DFT results

When a (10-12) slab of barium silver phosphide BaAgP (No. 194) is calculated with DFT-PBE, the ionization energy is 3.03 eV.
When a (10-10) slab of yttrium fluoride (YF$_{3}$) (No. 176) is calculated with DFT-r2SCAN, the ionization energy is 9.46 eV.
When a (001) slab of SnSiS$_{4}$ (No. 12) is calculated with r2SCAN+rVV10, the ionization energy is 6.59 eV.
We ran r2SCAN+rVV10 on a (110) slab of 3C-silicon carbide and found that its ionization energy is 5.70 eV. Measurements on SiC (cubic, F-43m) find an ionisation energy of 7 eV (photoemission threshold).
When the (110) surface of half-Heusler TiCoSb (F-43m) (no spin) is calculated with r2SCAN+rVV10, the ionization energy is 4.49 eV.
When a (010) slab of thallium calcium iodide TlCaI$_{3}$ (No. 63) is calculated with r2SCAN+rVV10, the ionization energy is 5.85 eV.
We ran r2SCAN+rVV10 on a (11-20) slab of Ba$_{3}$BO$_{3}$P (No. 194) and found that its ionization energy is 2.70 eV.
When a (10-14) slab of strontium cerium nitride SrCeN$_{2}$ (No. 166) is calculated with r2SCAN+rVV10, the ionization energy is 3.13 eV.
We ran r2SCAN+rVV10 on a (110) slab of calcium zinc nitride Ca$_{2}$ZnN$_{2}$ (No. 139) and found that its ionization energy is 3.70 eV.
We ran DFT-r2SCAN on a (121) slab of lanthanum scandate (LaScO$_{3}$) (No. 74) and found that its ionization energy is 6.02 eV.
We ran r2SCAN+rVV10 on a (010) slab of GeOF$_{2}$ (No. 63) and found that its ionization energy is 10.67 eV.
When a (001) slab of cesium tin oxide Cs$_{2}$SnO$_{2}$ (No. 62) is calculated with r2SCAN+rVV10, the ionization energy is 2.16 eV.
When a (0001) slab of Ca$_{3}$O$_{4}$H$_{2}$ (No. 166) is calculated with r2SCAN+rVV10, the ionization energy is 4.40 eV.
When a (100) slab of indium aluminum sulfide InAlS$_{3}$ (No. 58) is calculated with r2SCAN+rVV10, the ionization energy is 7.16 eV.
We ran DFT-r2SCAN on a (110) slab of PaB$_{2}$P$_{2}$N$_{7}$ (No. 31) and found that its ionization energy is 5.48 eV.
When a (100) slab of YPS (No. 62) is calculated with DFT-r2SCAN, the ionization energy is 5.75 eV.
We ran DFT-r2SCAN on a (0001) slab of PdGe$_{2}$Te$_{2}$Se$_{2}$ (No. 166) and found that its ionization energy is 5.13 eV.
We ran r2SCAN+rVV10 on a (010) slab of beryllium indium fluoride BeInF$_{3}$ (No. 29) and found that its ionization energy is 4.17 eV.
We ran r2SCAN+D4 on a (0001) slab of AlB$_{2}$N$_{3}$ (No. 189) and found that its ionization energy is 5.35 eV.
We ran DFT-r2SCAN on a (10-14) slab of cobalt aluminum oxide CoAl$_{3}$O$_{6}$ (No. 148) (non-spin-polarized) and found that its ionization energy is 5.65 eV.
We ran r2SCAN+rVV10 on a (100) slab of cesium palladium telluride CsPdTe (No. 14) and found that its ionization energy is 2.35 eV.
When a (10-1) slab of lithium copper oxide LiCuO$_{2}$ (No. 12) is calculated with r2SCAN+rVV10, the ionization energy is 6.23 eV.
When the (10-10) surface of MgMoN2 (P63/mmc) is calculated with DFT-r2SCAN, the ionization energy is 3.37 eV.
We ran DFT-r2SCAN on a (11-22) slab of lanthanum copper arsenide La$_{2}$Cu$_{3}$As$_{3}$ (No. 182) and found that its ionization energy is 3.38 eV.